DFT results

At the optB88-vdW level, Cs2H2FI3 (No. 42) shows a min. optical phonon freq. at Γ (imag. as negative) of -38.79 cm-1.
At the HSE06+D3(BJ) level, ZnCdAl2Br8 (P1) (on the lattice of ZnCdAl2Cl8) shows a min. optical phonon freq. at Γ (imag. as negative) of 34.38 cm-1.
According to GGA-PBEsol, Mg2CaSr3 (No. 123) has a min. optical phonon freq. at Γ (imag. as negative) of 57.82 cm-1, an e-ph resistivity at 300 K (I ∥ ab) of 29.49 micro-ohm cm, a phonon-limited resistivity along the c axis at 300 K of 42.55 micro-ohm cm, an electron-phonon coupling strength λ of 0.244 and an electron MFP at 300 K of 7.312 nm.
At the BEEF-vdW level, CaAu (No. 63) (remark: doubtful: it relaxed to a cell whose proportions differ from the given one's by over 8%) shows a min. optical phonon freq. at Γ (imag. as negative) of 36.32 cm-1.
According to HSE12, CoIrZrMg (No. 216) (-1.5% equibiaxial strain in (110)) has a min. optical phonon freq. at Γ (imag. as negative) of 192.7 cm-1.
According to HSE, Cu2ScY (No. 123) has a min. optical phonon freq. at Γ (imag. as negative) of 101.4 cm-1.
At the r²SCAN level, NaCsTeBr4Cl2 (No. 5) shows a min. optical phonon freq. at Γ (imag. as negative) of 14.60 cm-1.
At the GGA-PBEsol level, MoSnGe2 (No. 26) shows a min. optical phonon freq. at Γ (imag. as negative) of -31.42 cm-1.
According to HISS, GeSiCSn (No. 156) has a min. optical phonon freq. at Γ (imag. as negative) of 91.12 cm-1.
According to GGA-PBEsol, Rh2NbW3 (No. 42) has a min. optical phonon freq. at Γ (imag. as negative) of -40.22 cm-1.
According to GGA-PBEsol, CaCoPH (R-3m) has a min. optical phonon freq. at Γ (imag. as negative) of 98.12 cm-1.
According to SevenNet-l3i5 (machine-learned potential), Al3NiRu2 (No. 65) has a min. optical phonon freq. at Γ (imag. as negative) of 101.5 cm-1.
At the GGA-PBEsol level, ZnRhSr (No. 74) shows a min. optical phonon freq. at Γ (imag. as negative) of 82.06 cm-1, an electron-phonon coupling strength λ of 0.325 and an electron MFP at 300 K of 6.114 nm.
According to r²SCAN, In5N2P2As (No. 160) (+2.4% equibiaxial strain in (0001)) has a min. optical phonon freq. at Γ (imag. as negative) of 35.33 cm-1.
At the LDA level, Al2In2SbAs3 (No. 115) (uniaxial strain ∥ [001]: +1.5%, transverse dimensions constant) shows a min. optical phonon freq. at Γ (imag. as negative) of 37.39 cm-1.
At the rVV10 level, Sn3ZnO4 (No. 25) shows a min. optical phonon freq. at Γ (imag. as negative) of 63.84 cm-1.